Compound, Symmetry, Case, Functional, Remark, ¹³⁹La isotropic hyperfine coupling constant [MHz], Axial component T of the ¹³⁹La A-tensor (A∥ = a_iso + 2T) [MHz]
hexagonal lanthanum sesquioxide, "P-3m1, no. 164", "Ti dopant on a La site, charge 0, spin 1/2, about Cs symmetry, nucleus: La with 7 O at 2.34 to 2.73 Å, 3.42 Å from the atom with the most spin, mean of 2 alike", DFT-HSE06, hardly checked against measurements for such a metal; the isotropic part lacks core polarization, 2.13, -0.13
HfZrO4, Pc, "La on Zr's site next to N on O's site, polar orthorhombic phase, Hf and Zr in alternate (001) planes, charge +1, spin 1/2, on the O site with 2 Hf and 2 Zr at a mean 2.19 Å, about C1 symmetry, nucleus: La with 7 O at 2.26 to 2.73 Å and 1 N at 2.67 Å, part of the defect, 2.67 Å from the atom with the most spin", DFT-HSE06, the isotropic part lacks core polarization, -9.02, -2.47
alpha-aluminum(III) oxide, -, "Hf dopant on an Al site adjacent to a La dopant on an Al site, charge +2, spin 1/2, about C1 symmetry, nucleus: La with 11 O at 2.13 to 3.06 Å, part of the defect, 4.13 Å from the atom with the most spin", PBEsol on HSE06 geometries, the isotropic part lacks core polarization, -14.5, 65.8
baddeleyite-type hafnium(IV) oxide, -, "La dopant on a Hf site adjacent to a Ta dopant on a Hf site, charge -1, spin 1/2, about C1 symmetry, nucleus: La with 7 O at 2.25 to 2.45 Å, part of the defect, 3.35 Å from the atom with the most spin", PBEsol on HSE06 geometries, hardly checked against measurements for such a metal; the isotropic part lacks core polarization, -0.66, 0.50